| Formula | Space group | Method | Volume [Å³/atom] |
|---|---|---|---|
| AlB8Cd3 | P6/mmm, #191 | MS-B86bl | 10.7 |